* NaZnGe (space group Imm2): r2SCAN spread of the SC gap Δ(k) over the FS (r2SCAN, incl. any SOC correction) 30 %, clean-limit λL (r2SCAN, SOC-corrected where applicable) 84 nm, intrinsic coherence length ξ0 (r²SCAN, SOC-corrected where applicable) 60 nm, r2SCAN λ⟨ω²⟩ with spin-orbit correction where applied 126 meV², ω_log 8.5 meV
* CdBeTe2 (space group I-42d): r2SCAN shear modulus of elasticity 24 GPa, E-modulus 63 GPa